ZnBeTe2 (zinc beryllium telluride) in I-42d, carriers: holes
functional: PBEsol, with HSE06's band energies
acoustic-phonon contribution to the hole resistivity, to the nearest 5%: 10 %
hole density-of-states effective mass (HSE06 bands): 0.66 mₑ

Hg2GeSe4 in I-4, carriers: holes
functional: PBEsol, with HSE06's band energies
acoustic-phonon contribution to the hole resistivity, to the nearest 5%: 5 %
hole density-of-states effective mass (HSE06 bands): 0.57 mₑ

TmAgTe2 (thulium silver telluride) in P3m1, carriers: holes
functional: PBEsol, with HSE06's band energies
acoustic-phonon contribution to the hole resistivity, to the nearest 5%: 5 %
hole density-of-states effective mass (HSE06 bands): 0.81 mₑ

GaN (gallium nitride)
functional: PBEsol, with HSE06's band energies
acoustic-phonon contribution to the hole resistivity, to the nearest 5%: 40 %
hole transport relaxation time τ_h: 53 fs
hole mobility parallel to the c axis of a uniaxial crystal: 49 cm²/Vs
mobility of holes along the most favourable axis, computed using full matrix elements: 67 cm²/Vs
abs(S) at n_h = 10¹⁸ cm⁻³ (same model): 560 uV/K
hole density-of-states effective mass (HSE06 bands): 2.07 mₑ

wurtzite CdSe in P63mc, carriers: holes
functional: PBEsol, with HSE06's band energies
acoustic-phonon contribution to the hole resistivity, to the nearest 5%: 5 %
hole density-of-states effective mass (HSE06 bands): 1.02 mₑ

HgCd2BeTe4 (mercury cadmium beryllium telluride) in P-4m2, carriers: holes
functional: PBEsol, with HSE06's band energies
acoustic-phonon contribution to the hole resistivity, to the nearest 5%: 5 %
hole density-of-states effective mass (HSE06 bands): 0.26 mₑ

PdO2 (palladium oxide) in Pnnm
functional: PBEsol, with HSE06's band energies
acoustic-phonon contribution to the hole resistivity, to the nearest 5%: 15 %
hole transport relaxation time τ_h: 220 fs
mobility of holes along the most favourable axis, computed using full matrix elements: 370 cm²/Vs
abs(S) at n_h = 10¹⁸ cm⁻³ (same model): 530 uV/K
hole density-of-states effective mass (HSE06 bands): 2.47 mₑ
p-type weighted mobility: 910 cm²/Vs

CdBe5Se6 (cadmium beryllium selenide) in R3
functional: PBEsol, with HSE06's band energies
acoustic-phonon contribution to the hole resistivity, to the nearest 5%: 5 %
hole transport relaxation time τ_h: 52 fs
hole mobility parallel to the c axis of a uniaxial crystal: 73 cm²/Vs
mobility of holes along the most favourable axis, computed using full matrix elements: 170 cm²/Vs
abs(S) at n_h = 10¹⁸ cm⁻³ (same model): 390 uV/K
hole density-of-states effective mass (HSE06 bands): 0.61 mₑ